{"compound": "AgHg2GaSe4", "space_group": "I-42m", "method": "SOGGA", "volume [Å³/atom]": 26.2}